- TiAu5 (P-62m, No. 189): PBEsol lowest optical phonon at the zone centre (negative if imaginary) 57.00 cm⁻¹, resistivity from phonons at 300 K (in the basal plane) 26.86 μΩ cm, resistivity from phonons at 300 K (along c) 18.88 μΩ cm, electrons' mean free path at 300 K 6.580 nm
- Mo4SiCN2 (Pmm2): PET-OMat-S (machine-learned potential) lowest optical phonon at the zone centre (negative if imaginary) 126.7 cm⁻¹